{"formula": "zinc-blende GaAs", "sg": "F-43m", "case": "N on As's site next to a vacancy of Ga, in its lowest form at each charge", "xc": "DFT-HSE06", "remark": "it may have changed its form", "defect level (-2/-3) above Ev with -2% biaxial strain in the (001) plane, in the energetically preferred orientation [eV]": 0.670}
{"formula": "diamond-cubic Ge", "case": "N substitutional adjacent to an Al substitutional, in its lowest form at each charge", "xc": "DFT-HSE06", "remark": "it may have changed its form", "defect level (0/-2) above Ev with -2% biaxial strain in the (001) plane, in the energetically preferred orientation [eV]": 0.360}
{"formula": "cubic MgO", "sg": "Fm-3m, No. 225", "case": "Li substituting for Mg adjacent to Ga substituting for Mg, in its lowest form at each charge", "xc": "DFT-HSE06", "remark": "the supercell may bias an open shell's anisotropy; a charge isn't stable at this strain; not checked against measurements", "defect level (+1/0) above Ev with -2% biaxial strain in the (001) plane, in the energetically preferred orientation [eV]": -0.045, "thermodynamic transition level (+1/0) relative to the valence band maximum, uniaxial stress along [110] giving -1% strain, energetically preferred orientation [eV]": -0.003}